DFT results

Within r2SCAN meta-GGA, a neutral vacant C site (site 4 of 4) in Hf4Zr3C7 (space group R-3m) (supercell of 42 atoms) is found to have an average DOS within approximately ±0.4 eV of the Fermi level of 0.140 states/eV per atom.
Within optB88-vdW, SrNb7O9 (space group P4/mmm) is found to have an average DOS within approximately ±0.4 eV of the Fermi level of 0.301 states/eV per atom.
A neutral native Ca interstitial in Ca2Rh3AlSi4 (space group P-4m2) (supercell of 30 atoms) was studied in optPBE-vdW, where its average DOS within approximately ±0.4 eV of the Fermi level equals 0.440 states/eV per atom.
Within HISS, CaLaInSn (space group F-43m) is found to have an average DOS within approximately ±0.4 eV of the Fermi level of 0.507 states/eV per atom.
Cd incorporated on the Ga sublattice in NbPt9Ga2 (space group P4/mmm) (substitution level 1/4) was studied in v2-sregTM, where its average DOS within approximately ±0.4 eV of the Fermi level equals 0.491 states/eV per atom.
A neutral vacant P site in BaPd4BiP2 (space group P4/mmm) (supercell of 32 atoms) was studied in r2SCAN meta-GGA, where its average DOS within approximately ±0.4 eV of the Fermi level equals 0.579 states/eV per atom.
Mg5IrPt4 (space group P4/mmm) was studied in HSE06 hybrid DFT (remark: doubtful), where its average DOS within approximately ±0.4 eV of the Fermi level equals 0.268 states/eV per atom.
A neutral Co-on-W antisite in WCo2Ga (space group P4/mmm) (32-atom cell) was studied in r2SCAN meta-GGA, where its average DOS within approximately ±0.4 eV of the Fermi level equals 0.672 states/eV per atom.
Pb incorporated on the Cr sublattice in Cr3Ge (space group Pm-3n) (substitution level 1/24) was studied in AM05, where its average DOS within approximately ±0.4 eV of the Fermi level equals 0.850 states/eV per atom.
A neutral vacant Fe site in WFeIr2 (space group P4/mmm) (supercell of 32 atoms) was studied in DFT (PBEsol), where its average DOS within approximately ±0.4 eV of the Fermi level equals 0.724 states/eV per atom, its cell spin magnetic moment equals 0.054 μ_B and its largest local magnetic moment (spin contribution) equals 0.064 μ_B.
Within r²SCAN+rVV10, Zn incorporated on the Co sublattice in B2 cobalt monosilicide (substitution level 1/16) is found to have an average DOS within approximately ±0.4 eV of the Fermi level of 0.538 states/eV per atom, a spin polarization around the Fermi energy of -58.88 %, a cell spin magnetic moment of 12.16 μ_B and a largest local magnetic moment (spin contribution) of 0.925 μ_B.
Ir incorporated on the Co sublattice (next to 6 Sc and 3 Zn) in ScCoZn (space group P31m) (substitution level 1/9) was studied in DFT (PBEsol), where its average DOS within approximately ±0.4 eV of the Fermi level equals 0.734 states/eV per atom.
A neutral Mn-on-Ni antisite (site 2 of 5) in MnFeNi14 (space group P4/mmm) (32-atom cell) was studied in r2SCAN meta-GGA, where its average DOS within approximately ±0.4 eV of the Fermi level equals 0.838 states/eV per atom, its spin polarization around the Fermi energy equals -63.99 %, its cell spin magnetic moment equals 35.78 μ_B and its largest local magnetic moment (spin contribution) equals 3.597 μ_B.
Within DFT (PBEsol), Hf substituting for Ti (16-fold site) in Ti4Ni2O (space group Fd-3m) (1 in 16) is found to have an average DOS within approximately ±0.4 eV of the Fermi level of 1.079 states/eV per atom.
A neutral V vacancy (6-fold site) in V3Ni4Si4 (space group Immm) (33-atom cell) was studied in r2SCAN meta-GGA, where its average DOS within approximately ±0.4 eV of the Fermi level equals 0.626 states/eV per atom, its spin polarization around the Fermi energy equals 24.34 % and its largest local magnetic moment (spin contribution) equals 1.360 μ_B.
Si incorporated on the As sublattice (9-fold site) in CaPd6As4 (space group P-6m2) (substitution level 1/12) was studied in vdW-DF3-opt2, where its average DOS within approximately ±0.4 eV of the Fermi level equals 0.536 states/eV per atom.